Calculated properties

beta-Si3N4 in P63/m, Y on Si's site, in its lowest form at each charge
functional: hybrid DFT (HSE06)
remark: the supercell may bias an open shell's anisotropy; a charge isn't stable at this strain; not checked against measurements
change in formation energy at -2% biaxial strain in the (001) plane (charge 0): 789 meV

monoclinic HfO2 in P21/c, interstitial H, in its lowest form at each charge
functional: hybrid DFT (HSE06)
remark: it may have changed its form; not checked against measurements
change in formation energy at -2% biaxial strain in the (001) plane (charge -1, Fermi level at the valence band top): 145 meV

rhombohedral LaAlO3 in R-3c, vacancy of O next to a vacancy of O, in its lowest form at each charge
functional: hybrid DFT (HSE06)
remark: rough, as the host's stress is far from linear; it may have changed its form; not checked against measurements
change in formation energy at -2% biaxial strain in the (001) plane (charge 0): -93 meV

α-GaN, Au_Ga defect, lowest-energy configuration for each charge state
functional: hybrid DFT (HSE06)
remark: it may have changed its form; not checked against measurements
change in formation energy at -2% biaxial strain in the (001) plane (charge 0): 97 meV